purple plague (AuAl₂) in Fm3̄m, In at the Al position by PBEsol on r²SCAN geometries (remark: not checked against measurements) → heat of solution of indium (references: bulk In and bulk Al) 0.62 eV
platinum dialuminide (PtAl₂) in Fm3̄m, I bound to the Al vacancy, I with 4 Pt and 6 Al neighbors, incl. vacancy formation, μ_I from HI with H₂ released, μ_Al from pure Al by r2SCAN (remark: not checked against measurements) → dissolution energy neglecting zero-point vibrations 3.19 eV, ZPE-corrected solution energy 3.21 eV